First-principles data

formula, symmetry, case, functional, remark, result
In2CdSe4, "P-42m, tetragonal", -, PET-OMat-S (machine-learned potential), -, mean atomic volume 30.4 Å³/atom
Fr2ZnCdAs2, P-6m2, -, r2SCAN+D4+SOC, -, formation energy from the elements -0.47 eV atom⁻¹
Al2Sc3Y3N8, "R3m, rhombohedral", -, SCAN+rVV10, doubtful: it includes the strain energy of another functional's geometry, formation energy from the elements -1.87 eV atom⁻¹
AgCu2O4, P-1, P-1 order with 50% unlike pairs, GGA-PBEsol, -, DOS within ~0.4 eV of E_F 0.422 states/eV per atom; ΔE relative to the P-1 ordered structure (67% unlike pairs) 28.13 meV per atom
NiCr4InSe8, "F-43m, cubic", +2.25% uniaxial strain parallel to [001], r²SCAN, -, mean atomic volume 21.4 Å³/atom
K2LiGaF6, Fm-3m, at 10 GPa, HSE, -, CBM effective mass 0.67 m_0
TiIn2KCl6, "R3, rhombohedral", -1% uniaxial strain parallel to [1-100], GGA-PBEsol, -, DOS within ~0.2 eV of E_F 0.695 states/eV per atom; spin polarisation near the Fermi level 100 %; largest on-site spin moment 0.870 Bohr magnetons
In2AgCuBa4O8, "I4/mmm, tetragonal", -, BLYP, -, DOS within ~0.4 eV of E_F 0.340 states/eV per atom
PtS2, "P6_3mc, hexagonal", -, DFT-LDA, -, C13 34.99 GPa; C33 58.61 GPa; C44 23.36 GPa; ν (Hill average) 0.278
Fe2Cu4InGa, P4/mmm, -, GGA-PBEsol, -, calculated band gap E_g 0.00 eV
Cu5NiRh4, "P3m1, trigonal", -0.5% equibiaxial strain in (0001), GGA-PBEsol, -, ε_zz (z normal to the (0001) plane) 0.369 %
C20H14N2O2, "P-1, triclinic", -, SOGGA11, -, calculated band gap E_g 1.94 eV